Relaxed structures from a DFT study of the Al vacancy at the As core of the 90° Shockley partial in AlAs (F-43m)

They can include metastable forms and reference structures, such as a clean host or a free molecule. Learned potentials proposed many of the starting structures, and made any amorphous part.

The defect in the dipole's cell (Al287As288, net moment 1 μB), relaxed in r2SCAN:
575
Lattice="19.6482 -19.728 0.0167 22.0094 19.728 -0.0284 0 0 16.0645" pbc="T T T"
As 20.445 -16.856 0.012
Al 22.736 -16.021 0.018
As 22.639 -13.561 0.009
Al 18.014 -12.736 0.008
As 10.991 -10.277 0.015
Al 20.303 -9.452 0.004
As 20.337 -6.988 0.001
As 27.23 -6.99 0.004
Al 22.658 -6.16 0.001
Al 29.54 -6.181 0.028
Al 8.617 -6.139 0.015
As 36.254 -3.762 0.023
As 8.533 -3.668 0.018
As 29.586 -3.733 0.032
Al 3.817 -2.872 0.015
Al 25.106 -2.863 -0.003
Al 27.984 0.331 0.001
Al 1.112 0.415 0.021
As 35.507 2.85 -0.014
As 21.199 2.875 -0.009
Al 23.545 3.703 -0.006
Al 16.684 3.763 -0.005
As 30.664 6.092 0.021
As 16.743 6.203 0.006
As 23.644 6.165 -0.003
Al 19.052 7.007 0
Al 25.985 6.968 0.005
Al 32.995 6.955 -0.005
As 12.156 9.449 -0.004
As 26.008 9.439 -0.001
As 19.064 9.457 0.009
Al 14.453 10.265 0.037
Al 21.37 10.283 -0.002
Al 28.338 10.258 0.011
As 21.324 12.742 -0.003
As 28.308 12.734 -0.006
Al 16.707 13.522 0.012
Al 23.633 13.561 -0.009
As 23.518 16.021 -0.018
Al 18.868 16.841 -0.011
As 3.459 -0.422 0.082
Al 7.988 0.432 0.065
Al 30.688 3.589 0.077
As 14.415 12.708 0.095
Al 14.07 0.643 0.162
Al 31.842 -2.797 0.298
As 32.279 -0.303 0.956
Al 11.525 0.649 1.525
As 34.706 -0.534 1.769
As 12.25 -3.607 1.868
As 29.087 -0.534 1.935
Al 24.388 0.408 1.936
As 10.966 2.985 1.936
As 16.988 -16.845 2.014
Al 19.294 -16.02 2.022
As 19.18 -13.561 2.016
As 26.07 -13.517 1.995
Al 14.497 -12.759 2.014
Al 21.486 -12.739 2.016
As 14.486 -10.276 2.01
As 21.451 -10.281 2.011
As 28.341 -10.257 1.999
Al 16.818 -9.453 2.014
Al 30.653 -9.483 2.014
Al 9.827 -9.43 2.03
Al 23.755 -9.448 2.012
As 30.638 -7.057 2.025
As 16.857 -6.98 2.015
As 23.78 -6.998 2.007
As 9.838 -6.928 2.02
Al 19.196 -6.165 2.011
Al 26.09 -6.184 2.008
Al 12.185 -6.101 1.955
As 5.041 -3.679 2.029
As 19.325 -3.7 2.012
As 26.168 -3.742 1.998
Al 35.087 -2.961 2.027
Al 14.677 -2.854 1.976
Al 21.671 -2.863 2.001
Al 28.451 -2.864 2.007
As 15.189 -0.424 2.043
As 22.016 -0.414 1.981
Al 17.51 0.428 2.001
Al 39.322 0.428 1.982
As 31.9 2.689 2.03
As 4.237 2.868 2.005
As 17.757 2.879 2.002
As 24.711 2.862 1.986
Al 27.107 3.636 1.994
Al 34.219 3.604 1.985
Al 20.079 3.71 2.001
Al 6.488 3.768 1.974
Al 13.24 3.834 1.998
As 27.156 6.119 2.003
As 34.18 6.104 1.989
As 20.179 6.167 2.006
As 13.297 6.256 2.007
Al 29.511 6.91 2.045
Al 8.71 7.039 1.96
Al 15.609 7.017 2.015
Al 22.498 6.996 2.004
As 29.521 9.413 2.016
As 15.61 9.455 2.033
As 22.525 9.459 2.007
Al 17.909 10.274 2.017
Al 24.848 10.278 2.005
As 17.863 12.723 2.021
As 24.815 12.746 2.001
Al 20.154 13.557 2.006
Al 27.137 13.579 2.004
As 20.036 16.013 1.994
Al 22.324 16.848 1.988
As 22.006 19.304 1.995
Al 32.906 -6.2 2.127
Al 7.361 -2.803 2.059
Al 4.662 0.425 2.06
As 7.061 -0.346 2.185
As 32.823 -3.76 2.295
As 11.817 -0.422 3.732
Al 27.824 0.315 3.815
Al 11.177 -2.812 3.932
As 38.12 -0.414 3.936
Al 35.719 0.413 3.873
As 20.455 -16.856 4.028
Al 22.749 -16.025 4.033
As 15.688 -13.57 4.02
As 22.636 -13.57 4.025
Al 18.008 -12.746 4.022
Al 24.927 -12.734 4.019
As 10.991 -10.302 4.029
As 17.983 -10.281 4.018
As 24.886 -10.288 4.018
Al 20.302 -9.458 4.018
Al 27.187 -9.478 4.012
Al 13.314 -9.43 4.011
As 20.34 -6.997 4.015
As 27.183 -7.048 4.018
As 13.337 -6.932 3.992
Al 29.494 -6.294 4.032
Al 22.658 -6.162 4.013
Al 15.693 -6.14 4.019
Al 8.68 -6.041 4.032
As 29.459 -3.894 4
As 15.794 -3.661 4.023
As 22.778 -3.706 4.009
As 36.26 -3.743 4.036
As 8.708 -3.514 4.039
Al 3.799 -2.879 4.027
Al 18.183 -2.864 4.015
Al 25.103 -2.874 3.999
As 3.482 -0.421 4.034
As 18.54 -0.414 4.046
As 25.447 -0.434 3.957
Al 1.143 0.418 4.009
Al 14.087 0.432 4.041
Al 20.908 0.421 4.007
As 28.252 2.768 4.007
As 14.332 2.888 3.973
As 21.206 2.874 4.005
As 35.464 2.865 3.993
As 7.564 3.014 4.008
Al 16.636 3.715 4.005
Al 23.556 3.697 3.992
Al 37.794 3.691 3.988
Al 9.843 3.825 3.976
As 30.68 5.986 4.037
As 16.725 6.167 4.018
As 23.654 6.164 4.005
As 9.858 6.257 3.963
Al 32.989 6.92 4.003
Al 19.035 6.988 4.013
Al 25.995 6.975 4.003
Al 12.154 7.051 4.009
As 19.055 9.441 4.019
As 12.149 9.477 4.018
As 26.027 9.454 4.008
Al 14.459 10.255 4.042
Al 21.361 10.273 4.014
Al 28.362 10.289 4.013
As 21.317 12.733 4.011
As 28.361 12.785 4.005
Al 16.707 13.534 4.03
Al 23.625 13.555 4.006
As 23.505 16.015 3.997
Al 18.864 16.862 3.99
Al 30.697 3.423 4.067
As 14.43 12.688 4.079
Al 31.628 -2.901 4.325
Al 8.042 0.619 4.287
As 31.074 -0.519 4.798
Al 10.37 0.644 5.38
As 28.834 -0.639 5.832
As 34.789 -0.474 5.931
Al 39.306 0.416 5.944
As 10.98 2.963 5.94
As 16.97 -16.855 6.027
Al 19.283 -16.031 6.034
As 19.172 -13.569 6.033
As 26.067 -13.518 6.043
Al 14.512 -12.741 6.026
Al 21.48 -12.747 6.033
As 14.493 -10.265 6.017
As 21.444 -10.288 6.029
As 28.339 -10.263 6.022
Al 16.824 -9.45 6.023
Al 23.748 -9.457 6.023
Al 30.646 -9.477 6.047
Al 9.828 -9.437 6.033
As 16.864 -6.982 6.016
As 23.768 -7.008 6.025
As 9.839 -6.934 6.035
Al 19.201 -6.166 6.02
Al 26.078 -6.209 6.026
Al 12.184 -6.098 6.018
As 26.138 -3.768 6.025
As 5.014 -3.711 6.027
As 19.331 -3.704 6.014
As 12.245 -3.599 6.02
Al 28.452 -3.04 6.013
Al 21.675 -2.866 6.015
Al 35.104 -2.929 6.038
Al 7.323 -2.829 6.034
As 22.026 -0.419 6.007
Al 24.375 0.421 5.971
As 4.228 2.873 6.034
As 17.741 2.874 6.017
As 24.694 2.872 6.004
Al 20.072 3.702 6.011
Al 27.073 3.657 5.98
Al 34.277 3.668 6.038
Al 6.487 3.767 6.039
Al 13.253 3.774 5.965
As 27.148 6.132 6.01
As 34.202 6.142 6.016
As 13.293 6.211 6.001
As 20.174 6.162 6.019
Al 29.505 6.913 6.015
Al 8.712 7.029 5.986
Al 15.598 7.006 6.024
Al 22.496 6.986 6.012
As 15.604 9.448 6.048
As 22.521 9.449 6.019
As 29.52 9.414 6.015
Al 17.908 10.26 6.026
Al 24.843 10.265 6.014
As 17.868 12.707 6.026
As 24.804 12.731 6.012
Al 20.154 13.56 6.016
Al 27.124 13.556 6.007
As 20.034 16.02 5.999
Al 22.324 16.853 6.003
As 22.021 19.313 5.983
As 30.638 -7.05 6.055
Al 32.937 -6.266 6.115
Al 14.654 -2.834 6.054
As 6.801 -0.417 6.14
As 15.003 -0.375 6.148
Al 4.508 0.415 6.086
Al 17.401 0.43 6.056
As 32.888 -3.843 6.189
As 31.967 2.788 6.164
Al 32.52 0.365 6.495
As 10.347 -0.395 7.7
Al 10.858 -2.822 7.946
Al 27.921 0.391 7.91
Al 35.946 0.383 7.891
Al 9.874 3.8 7.946
As 20.444 -16.858 8.045
As 15.685 -13.567 8.04
As 22.637 -13.562 8.042
Al 18.007 -12.742 8.042
Al 24.92 -12.693 8.036
As 10.989 -10.286 8.048
As 17.978 -10.275 8.037
As 24.899 -10.248 8.034
Al 13.322 -9.451 8.028
Al 20.3 -9.454 8.037
Al 27.207 -9.44 8.028
As 13.364 -6.97 8.007
As 20.336 -6.99 8.034
As 27.228 -6.994 8.036
Al 15.713 -6.166 8.028
Al 22.657 -6.16 8.033
Al 8.616 -6.141 8.044
As 36.267 -3.786 8.03
As 8.532 -3.669 8.049
As 15.844 -3.7 8.023
As 22.78 -3.697 8.03
Al 3.815 -2.874 8.046
Al 18.209 -2.877 8.026
Al 25.109 -2.864 8.024
As 18.57 -0.429 8.016
As 25.526 -0.42 7.96
As 38.268 -0.434 7.984
Al 20.905 0.424 8.003
As 28.245 2.838 7.997
As 35.484 2.824 8.037
As 7.638 2.888 8.022
As 21.201 2.875 8.019
As 14.36 3.038 8.015
Al 23.547 3.703 8.01
Al 37.801 3.695 8.019
Al 16.685 3.767 8.026
As 9.858 6.231 7.988
As 16.741 6.208 8.036
As 23.645 6.165 8.022
Al 32.992 6.944 8.024
Al 12.161 7.012 8.012
Al 19.051 7.009 8.029
Al 25.986 6.966 8.019
As 12.156 9.441 8.025
As 26.008 9.437 8.024
As 19.061 9.46 8.038
Al 28.34 10.25 8.025
Al 21.368 10.282 8.027
As 21.32 12.742 8.026
As 28.309 12.728 8.019
Al 16.714 13.5 8.035
Al 23.631 13.559 8.021
As 23.514 16.02 8.012
Al 18.875 16.832 8.016
Al 22.736 -16.022 8.051
Al 29.541 -6.202 8.06
As 29.605 -3.748 8.057
As 3.458 -0.424 8.114
Al 1.111 0.413 8.053
Al 7.985 0.43 8.097
Al 30.648 3.603 8.095
As 30.656 6.093 8.052
Al 14.458 10.244 8.065
As 14.424 12.681 8.113
Al 14.071 0.644 8.193
Al 31.924 -3.004 8.264
As 32.494 -0.613 8.809
Al 11.527 0.648 9.555
As 34.793 -0.615 9.816
As 12.25 -3.606 9.899
As 16.99 -16.849 10.046
As 19.18 -13.561 10.048
As 26.069 -13.52 10.028
Al 14.478 -12.779 10.048
Al 21.487 -12.737 10.049
As 14.476 -10.291 10.043
As 21.453 -10.278 10.043
As 28.338 -10.264 10.032
Al 16.811 -9.461 10.046
Al 30.652 -9.503 10.046
Al 23.758 -9.443 10.044
As 16.854 -6.986 10.048
As 23.788 -6.988 10.04
Al 19.192 -6.168 10.043
Al 26.099 -6.176 10.04
Al 12.186 -6.099 9.986
As 19.322 -3.702 10.045
As 26.192 -3.719 10.034
Al 14.677 -2.853 10.007
Al 21.667 -2.863 10.034
As 28.839 -0.476 9.981
As 22.003 -0.412 10.016
Al 17.512 0.43 10.029
Al 24.362 0.424 9.966
Al 39.324 0.425 10.012
As 4.238 2.866 10.036
As 17.759 2.882 10.032
As 24.695 2.874 10.019
As 10.967 2.983 9.968
Al 34.197 3.564 10.043
Al 20.081 3.712 10.03
Al 27.076 3.664 10.024
Al 6.488 3.766 10.006
Al 13.241 3.833 10.03
As 27.145 6.137 10.033
As 34.152 6.069 10.028
As 20.179 6.17 10.037
As 13.297 6.254 10.04
Al 8.709 7.032 9.993
Al 22.5 6.995 10.033
As 29.516 9.432 10.043
As 22.525 9.459 10.037
Al 24.848 10.275 10.034
As 24.814 12.744 10.031
Al 20.155 13.552 10.039
Al 27.136 13.576 10.031
As 20.035 16.009 10.028
Al 22.323 16.845 10.021
As 22.007 19.302 10.028
Al 19.297 -16.02 10.053
Al 9.828 -9.425 10.058
As 30.643 -7.08 10.056
As 9.838 -6.925 10.051
As 5.04 -3.681 10.059
Al 35.144 -3.045 10.067
Al 28.507 -2.931 10.054
Al 7.36 -2.804 10.09
As 15.192 -0.423 10.073
Al 4.661 0.423 10.092
Al 29.494 6.941 10.063
Al 15.609 7.016 10.051
As 15.608 9.455 10.074
Al 17.909 10.269 10.051
As 17.862 12.718 10.056
Al 32.932 -6.285 10.169
As 7.06 -0.348 10.217
As 31.765 2.772 10.163
As 32.881 -3.86 10.316
Al 31.077 0.397 10.527
As 11.819 -0.421 11.762
Al 27.708 0.402 11.946
Al 35.735 0.408 11.946
As 24.888 -10.285 12.05
Al 27.188 -9.479 12.044
Al 13.316 -9.424 12.043
As 20.342 -6.995 12.047
As 27.185 -7.046 12.05
As 13.338 -6.928 12.024
Al 22.66 -6.161 12.046
As 29.488 -3.91 12.05
As 22.78 -3.702 12.039
Al 18.18 -2.863 12.046
Al 25.105 -2.876 12.039
Al 11.177 -2.81 11.963
As 25.39 -0.422 12.007
As 38.126 -0.422 11.969
Al 1.144 0.417 12.042
Al 20.899 0.426 12.043
As 14.334 2.888 12.006
As 21.202 2.877 12.039
As 35.463 2.855 12.032
As 7.564 3.013 12.04
Al 16.638 3.716 12.038
Al 23.549 3.704 12.034
Al 37.8 3.69 12.017
Al 9.843 3.823 12.008
As 23.651 6.17 12.039
As 9.859 6.255 11.996
Al 32.993 6.943 12.042
Al 12.155 7.046 12.043
Al 19.037 6.988 12.047
Al 25.991 6.98 12.045
As 26.025 9.459 12.042
Al 21.362 10.272 12.047
Al 28.357 10.299 12.046
As 21.317 12.732 12.046
As 28.36 12.792 12.037
Al 23.626 13.553 12.039
As 23.505 16.013 12.03
Al 18.872 16.853 12.031
As 20.46 -16.856 12.058
Al 22.753 -16.024 12.064
As 15.684 -13.573 12.052
As 22.638 -13.569 12.056
Al 18.007 -12.747 12.054
Al 24.929 -12.733 12.051
As 10.992 -10.287 12.061
As 17.982 -10.282 12.05
Al 20.303 -9.458 12.05
Al 29.501 -6.321 12.063
Al 15.694 -6.138 12.05
Al 8.681 -6.037 12.063
As 36.273 -3.764 12.104
As 15.793 -3.66 12.055
As 8.708 -3.512 12.071
Al 3.799 -2.881 12.06
As 3.483 -0.423 12.067
As 18.534 -0.412 12.078
Al 14.09 0.433 12.072
As 28.218 2.831 12.058
As 30.65 6.101 12.096
As 16.726 6.167 12.054
As 19.055 9.442 12.055
As 12.151 9.472 12.054
Al 14.462 10.246 12.093
Al 16.715 13.515 12.077
Al 30.636 3.613 12.164
As 14.434 12.678 12.152
Al 31.698 -3.021 12.327
Al 8.042 0.618 12.318
As 31.176 -0.608 12.857
Al 10.371 0.644 13.41
As 28.866 -0.614 13.836
As 14.495 -10.261 14.048
As 16.865 -6.98 14.047
As 19.328 -3.703 14.044
Al 21.672 -2.866 14.048
As 34.791 -0.467 13.985
As 22.01 -0.417 14.045
Al 24.35 0.431 14.04
Al 39.308 0.417 13.983
As 24.684 2.879 14.047
As 10.98 2.962 13.972
Al 20.071 3.703 14.048
Al 13.254 3.773 13.998
As 13.294 6.21 14.036
As 34.202 6.153 14.047
Al 8.714 7.032 14.018
As 24.806 12.732 14.046
Al 27.125 13.557 14.043
As 20.036 16.02 14.043
Al 22.327 16.853 14.038
As 22.022 19.313 14.015
As 16.979 -16.854 14.052
Al 19.291 -16.029 14.062
As 19.175 -13.567 14.063
As 26.069 -13.516 14.075
Al 14.515 -12.736 14.06
Al 21.483 -12.744 14.064
As 21.447 -10.285 14.061
As 28.342 -10.259 14.054
Al 23.752 -9.453 14.056
Al 30.651 -9.474 14.08
Al 9.829 -9.426 14.069
Al 16.826 -9.448 14.056
As 23.773 -7.002 14.057
As 30.641 -7.045 14.093
As 9.839 -6.926 14.067
Al 19.201 -6.165 14.052
Al 26.084 -6.203 14.06
Al 12.185 -6.093 14.05
As 26.148 -3.758 14.055
As 5.015 -3.71 14.06
As 12.245 -3.596 14.052
Al 28.464 -3.032 14.052
Al 35.099 -2.922 14.092
Al 7.325 -2.828 14.067
Al 14.654 -2.833 14.086
Al 4.509 0.416 14.118
Al 17.398 0.429 14.09
As 4.229 2.874 14.066
As 17.741 2.874 14.05
Al 27.061 3.667 14.069
Al 34.275 3.682 14.069
Al 6.488 3.768 14.072
As 27.14 6.142 14.058
As 20.174 6.162 14.054
Al 15.599 7.004 14.063
Al 22.497 6.987 14.05
Al 29.484 6.96 14.089
As 15.607 9.446 14.095
As 22.522 9.45 14.053
As 29.512 9.448 14.061
Al 17.91 10.26 14.066
Al 24.844 10.266 14.051
As 17.87 12.707 14.076
Al 20.157 13.559 14.054
Al 32.927 -6.224 14.174
As 6.803 -0.416 14.173
As 15.002 -0.374 14.181
As 31.955 2.817 14.156
As 32.862 -3.781 14.307
Al 32.56 0.424 14.618
As 10.35 -0.393 15.732
As 13.365 -6.966 16.038
Al 10.859 -2.821 15.979
As 25.548 -0.426 15.981
As 38.262 -0.426 16.018
Al 20.9 0.423 16.046
Al 35.94 0.403 15.952
As 28.276 2.804 16.037
As 14.359 3.037 16.049
Al 37.816 3.706 16.041
Al 9.875 3.803 15.978
As 9.86 6.234 16.021
Al 12.162 7.018 16.046
As 15.695 -13.557 16.069
Al 24.922 -12.692 16.068
As 17.982 -10.27 16.068
As 24.901 -10.246 16.066
Al 13.325 -9.446 16.06
Al 27.209 -9.435 16.06
Al 15.714 -6.164 16.06
As 15.844 -3.698 16.055
As 22.777 -3.699 16.057
Al 18.209 -2.877 16.059
As 18.566 -0.429 16.051
As 7.639 2.89 16.054
